Calculated properties

crystal & space group & case & theory & result \\
\hline
yttrium scandium selenide (YScSe$_{2}$) & R3m, rhombohedral & - & optB86b-vdW & average DOS within approximately ±0.2 eV of the Fermi level 0.356 states/eV per atom; average band velocity magnitude at E$_{F}$ 2.878 10⁵ m/s \\
Ta2V3Ni & R-3m & - & HSE06 & average DOS within approximately ±0.2 eV of the Fermi level 0.814 states/eV per atom \\
intermetallic TiNi$_{2}$Pb & Fm-3m, cubic & on the lattice of TiNi2Sn & optB88-vdW & average DOS within approximately ±0.2 eV of the Fermi level 0.636 states/eV per atom; average band velocity magnitude at E$_{F}$ 3.312 10⁵ m/s; highest spin moment of any atom 0.000 μB \\
Cu$_{2}$HgSe$_{3}$SnTe & Cm, monoclinic & -1% biaxial strain in the (010) plane & MS-PBEl & average DOS within approximately ±0.2 eV of the Fermi level 0.077 states/eV per atom \\
MnP-type nickel monosilicide & - & +2% biaxial strain in the (100) plane & HSE03 & average DOS within approximately ±0.2 eV of the Fermi level 0.223 states/eV per atom; average in-plane stress (tensile positive) 3.994 GPa \\
intermetallic CoRh$_{2}$Ir & I-4m2, tetragonal & - & r2SCAN & average DOS within approximately ±0.2 eV of the Fermi level 0.794 states/eV per atom; average band velocity magnitude at E$_{F}$ 4.349 10⁵ m/s; electron spin polarization in an energy window around E$_{F}$ -19.26 %; highest spin moment of any atom 2.152 μB \\
CHf$_{2}$Sn & R3m, rhombohedral & - & r2SCAN & average DOS within approximately ±0.2 eV of the Fermi level 0.331 states/eV per atom; average band velocity magnitude at E$_{F}$ 6.721 10⁵ m/s; polarization-averaged intraband plasma energy 5.257 eV; ħω_p,ab 6.061 eV; Drude ħω_p (c-axis component) 3.074 eV; ρ × λ (directional average) 14.72 10⁻¹⁶ Ω m² \\
intermetallic Nb$_{5}$Cr & Cmmm, orthorhombic & at 5 GPa & PBEsol & average DOS within approximately ±0.2 eV of the Fermi level 1.240 states/eV per atom \\
Ta2PtAg3 & R-3m & - & HSEsol & average DOS within approximately ±0.2 eV of the Fermi level 0.854 states/eV per atom \\
GeNiSb & R-3m, rhombohedral & - & HISS+SOC & average DOS within approximately ±0.2 eV of the Fermi level 0.257 states/eV per atom \\
tin tungsten sulfide (SnWS$_{4}$) & Cm, monoclinic & - & optB88-vdW & average DOS within approximately ±0.2 eV of the Fermi level 0.363 states/eV per atom \\
intermetallic Zr$_{2}$Au$_{3}$ & P4/nmm, tetragonal & - & LDA (VWN) & average DOS within approximately ±0.2 eV of the Fermi level 0.476 states/eV per atom \\